AlGaPAs (R3m, No. 160), -3% uniaxial strain parallel to [0001] by DFT-HSE06 => calculated VBM–CBM gap 1.82 eV
Sc3ZnN (Pm-3m) by RPA@r2SCAN => ΔHf -1.00 eV atom⁻¹
Bi2Te2Se (Immm, No. 71) by PBEsol+D3(BJ) (remark: doubtful: the gap is so narrow that the bands may be crossed or inverted) => calculated lowest direct band-gap energy E_dir 0.095 eV; vs observed: Bi2Te2Se (R-3m): band gap = 0.29 eV (maximum of Bi2Te3-Bi2Se3 alloy series, near this composition)
AuSrSi (Pmma, No. 51) by DFT-PBEsol => lowest ω_opt(Γ) (< 0 if imaginary) 48.85 cm-1, electron-phonon coupling strength λ 0.328, electron mean free path λ (300 K) 9.728 nm
Rh3IrFe (Cm, No. 8) by DFT-PBEsol (remark: not the ground state) => calculated VBM–CBM gap 0.00 eV
IrCaAs (P-6m2, No. 187) by SevenNet-l3i5 (machine-learned potential) => C44 22.28 GPa, νH 0.382, longitudinal acoustic velocity (polycrystalline average) 3.502 km/s, transverse sound velocity vt of the polycrystalline aggregate 1.531 km/s, Debye temperature from elastic wave velocities 185.5 K
PtPd3 (P-6m2) by DFT-HSE06 (remark: doubtful: it includes the strain energy of another functional's geometry) => ΔE relative to Pm-3m 20.19 meV atom⁻¹
ZrTaSeTe3 (P3m1) by HSE06+D3(BJ) => lowest ω_opt(Γ) (< 0 if imaginary) 36.45 cm-1
La4AlGa3 (Cm), -1% biaxial strain in the (001) plane by DFT-HSE06 => calculated VBM–CBM gap 0.00 eV
PtAuSrSi2 (I-4m2, No. 119) by DFT-HSE06 => calculated VBM–CBM gap 0.00 eV
RhScLa (P4/nmm, No. 129) by DFT-HSE06 => average volume per atom 24.0 Å³ per atom
Sr3BaCl4Br4 (I4mm, No. 107) by r2SCAN+SOC => ΔHf -2.71 eV atom⁻¹
In3Rh5PdGd3 (Imm2, No. 44) by DFT-PBEsol => magnetic moment per atom 1.78 μ_B/atom
Ag2ZnSnS3Se (P1) by r2SCAN+SOC (remark: doubtful: it includes the strain energy of another functional's geometry) => ΔHf -0.49 eV atom⁻¹
OsHCl6 (C2/m, No. 12), external pressure of 2 GPa by rVV10 => largest single-site spin moment (m_max) 1.455 Bohr magnetons
Ga5InSb6 (Pmm2, No. 25) by DFT-HSE06 => calculated lowest direct band-gap energy E_dir 0.589 eV